Calculations on BaHgAsF [P4/nmm] with GGA-PBEsol yield an elastic tensor component C44 of 10.37 GPa, a ν (Hill average) of 0.350, a longitudinal sound velocity v_l (polycrystalline) of 3.040 km/s, a polycrystalline transverse sound velocity of 1.461 km/s and an elastic Debye temperature θ_D of 173.2 K. With EAM (force field), we obtain for WPt4Cu3 [I4/mmm] an elastic tensor component C44 of 88.82 GPa, a ν (Hill average) of 0.378, a longitudinal sound velocity v_l (polycrystalline) of 4.001 km/s, a polycrystalline transverse sound velocity of 1.773 km/s and an elastic Debye temperature θ_D of 248.5 K. With MACE-MPA-0 (machine-learned potential), we obtain for CuAl5 [P-3m1] an elastic tensor component C44 of 30.96 GPa, a ν (Hill average) of 0.352, a longitudinal sound velocity v_l (polycrystalline) of 5.935 km/s, a polycrystalline transverse sound velocity of 2.837 km/s and an elastic Debye temperature θ_D of 380.1 K. With PET-OMat-S (machine-learned potential), we obtain for Nb2CoNi2Si4 [P3m1] an elastic tensor component C44 of 64.71 GPa, a ν (Hill average) of 0.352, a longitudinal sound velocity v_l (polycrystalline) of 6.121 km/s, a polycrystalline transverse sound velocity of 2.929 km/s and an elastic Debye temperature θ_D of 400.1 K. Calculations on Ta3Cr2Rh [P4/mmm] with SevenNet-l3i5 (machine-learned potential) yield an elastic tensor component C44 of 18.02 GPa, a ν (Hill average) of 0.443, a longitudinal sound velocity v_l (polycrystalline) of 4.316 km/s, a polycrystalline transverse sound velocity of 1.380 km/s and an elastic Debye temperature θ_D of 188.4 K. Calculations on Ca3AsClBr2 [P4/mmm] with PET-OMat-S (machine-learned potential) yield an elastic tensor component C44 of 17.73 GPa, a ν (Hill average) of 0.223, a longitudinal sound velocity v_l (polycrystalline) of 4.585 km/s, a polycrystalline transverse sound velocity of 2.736 km/s and an elastic Debye temperature θ_D of 292.1 K. Calculations on ordered HfS0.5Se1.5 [P3m1] with PET-OMat-S+D3(BJ) (machine-learned potential) yield an elastic tensor component C44 of 15.83 GPa and a ν (Hill average) of 0.215. With MACE-MPA-0 (machine-learned potential), we obtain for Na4SrCSe [P-6m2] (remark: doubtful: it relaxed to a cell whose proportions differ from the given one's by over 8%) an elastic tensor component C44 of 2.85 GPa and a ν (Hill average) of 0.453.